{"compound": "TiCrC2", "space_group": "No. 194", "system": "N dopant on a C site (N_{C}), substitution level 1/16", "method": "LDA", "N(E) within ~0.4 eV of EF [states/eV per atom]": 0.281}
{"compound": "Hf2TiRu4Al", "space_group": "No. 47", "method": "r2SCAN+SOC", "N(E) within ~0.4 eV of EF [states/eV per atom]": 0.351, "ΔE_mix vs. Pmmm Hf3Ru4Al and Pmmm Ti3Ru4Al [meV per atom]": 18.79}
{"compound": "TaNi14Zn", "space_group": "No. 123", "system": "neutral Zn-on-Ni antisite defect (Zn_{Ni}) (site 5 of 5), 32 atoms/cell", "method": "r2SCAN", "N(E) within ~0.4 eV of EF [states/eV per atom]": 0.904, "spin polarisation in the vicinity of the Fermi level [%]": -63.21, "cell spin magnetic moment [μ_B]": 12.26, "maximum site-projected spin moment [μ_B]": 0.970}
{"compound": "Sr3YPd8", "space_group": "No. 8", "system": "neutral vacant Pd site (Va_{Pd}) (site 3 of 4), 36 atoms/cell", "method": "r2SCAN", "N(E) within ~0.4 eV of EF [states/eV per atom]": 0.451}
{"compound": "Ba4Nb3O10", "space_group": "No. 139", "system": "neutral vacant Ba site (Va_{Ba}) (12-fold site), 34 atoms/cell", "method": "HSE06", "N(E) within ~0.4 eV of EF [states/eV per atom]": 0.183}
{"compound": "Pd13Ni2", "space_group": "No. 2", "system": "neutral vacant Pd site (Va_{Pd}) (site 4 of 7), 30 atoms/cell", "method": "r2SCAN", "N(E) within ~0.4 eV of EF [states/eV per atom]": 1.123, "spin polarisation in the vicinity of the Fermi level [%]": -36.77, "cell spin magnetic moment [μ_B]": 13.04, "maximum site-projected spin moment [μ_B]": 1.264}
{"compound": "ordered SrNi2Si0.5Ge0.5", "space_group": "No. 11", "method": "PBEsol", "N(E) within ~0.4 eV of EF [states/eV per atom]": 0.498}
{"compound": "trilayer nickelate La438", "method": "TM", "N(E) within ~0.4 eV of EF [states/eV per atom]": 0.244}
{"compound": "Zr4CoAg", "space_group": "No. 123", "method": "r2SCAN", "N(E) within ~0.4 eV of EF [states/eV per atom]": 0.655, "spin polarisation in the vicinity of the Fermi level [%]": -2.85, "maximum site-projected spin moment [μ_B]": 1.508}
{"compound": "Ta2NbCr5N4", "space_group": "P4mm", "method": "r2SCAN", "remark": "doubtful", "N(E) within ~0.4 eV of EF [states/eV per atom]": 0.303, "spin polarisation in the vicinity of the Fermi level [%]": -9.25, "maximum site-projected spin moment [μ_B]": 2.644}
{"compound": "Hf2WTiC4", "space_group": "No. 160", "method": "mBEEF", "N(E) within ~0.4 eV of EF [states/eV per atom]": 0.229}
{"compound": "Ba3GaO5", "space_group": "No. 140", "method": "rev-vdW-DF2", "N(E) within ~0.4 eV of EF [states/eV per atom]": 1.071}
{"compound": "KAuGa2Te4", "space_group": "I-4", "method": "LAK", "N(E) within ~0.4 eV of EF [states/eV per atom]": 0.218}
{"compound": "Si11C", "space_group": "No. 156", "system": "As dopant on a Si site (As_{Si}) (site 4 of 11), As doping level: 2.27%", "method": "LDA", "N(E) within ~0.4 eV of EF [states/eV per atom]": 0.117}
{"compound": "Mo3VS4Te4", "space_group": "No. 44", "system": "neutral vacant Te site (Va_{Te}) (next to 1 Mo and 2 V), 24 atoms/cell", "method": "r2SCAN+rVV10", "N(E) within ~0.4 eV of EF [states/eV per atom]": 0.286, "spin polarisation in the vicinity of the Fermi level [%]": 8.72, "cell spin magnetic moment [μ_B]": 1.771, "maximum site-projected spin moment [μ_B]": 0.704}
{"compound": "YPd4Zn8", "space_group": "No. 12", "system": "neutral vacant Pd site (Va_{Pd}) (site 2 of 2), 26 atoms/cell", "method": "r2SCAN", "N(E) within ~0.4 eV of EF [states/eV per atom]": 0.448}